optB88-vdW//rev-vdW-DF2 predicts that *CH<sub>3</sub>C(C)CHC(CH<sub>3</sub>)CH<sub>2</sub>O + *O → *CH<sub>3</sub>C(C)CHC(CH<sub>3</sub>)CHO + *OH on Ru(10-11) (remark: the same calculation in rev-vdW-DF2 missed its lab check) has an E<sub>act</sub> vs. separately adsorbed reactants of 1.51 eV.

RPBE//rev-vdW-DF2 gives the reaction Al(CH3)2* + MoOCl4* → Al(CH3)2Cl* + MoOCl3* on Mo(110) (remark: the path may rise further; only an estimate, as no saddle converged; further bonds break past the saddle) an E<sub>act</sub> vs. separately adsorbed reactants of 0.66 eV.